{"formula": "HgZnTeSe", "sg": "R3m", "case": "element: Hg", "xc": "r²SCAN+rVV10, harmonic", "min ω_opt(Γ) (r2SCAN, < 0 if imaginary) [cm-1]": 27, "largest vibrational wavenumber at the Brillouin-zone centre (r2SCAN, LO shift omitted) [cm-1]": 210, "r2SCAN frequency of the softest cell-doubling mode (imaginary shown as negative) [cm-1]": 17, "wavenumber of the largest imaginary mode at the r²SCAN level (written as negative, 0 if absent) [cm-1]": 0, "highest phonon frequency calculated with r2SCAN [cm-1]": 228, "⟨ωph⟩ (r2SCAN) [cm-1]": 116}
{"formula": "Pb2B2O5", "sg": "P1", "xc": "r²SCAN", "high-frequency dielectric constant": 4.27}